Calculated properties

La2PtAl(11-20) surface (R3m), film 9.1 angstroms in thickness by optPBE-vdW (remark: doubtful: it includes the strain energy of another functional's geometry) -> γ_surf 1.1 J m-2
RuRh2(11-20) surface (P-3m1), film 5.3 angstroms in thickness by hybrid DFT (HSE06) (remark: doubtful: it includes the strain energy of another functional's geometry) -> γ_surf 2.9 J m-2
Hf5CN4 (C2/m), (100) surface, 9.2 Å film by DFT (PBEsol) -> γ_surf 2.8 J m-2
Ca3ZnAl3Sn2 (P-62m), (10-10) surface, 6.3 Å film by DFT (r2SCAN) -> γ_surf 0.9 J m-2
beta-PbO2(1 0 0) surface (P4_2/mnm), film 10.0 angstroms in thickness by DFT (r2SCAN) -> γ_surf 0.9 J m-2
ScPd6Sn2 (P-62m), (10-10) surface, 12.9 Å film by DFT (PBEsol) -> γ_surf 1.3 J m-2
K2HgTe2(1 1 0) surface (C2/m), film 14.6 angstroms in thickness by PBEsol+D3 (remark: doubtful: it includes the strain energy of another functional's geometry) -> γ_surf 0.3 J m-2
GaTaO4(1 1 0) surface (Pnc2), film 8.5 angstroms in thickness by DFT (r2SCAN) -> γ_surf 1.5 J m-2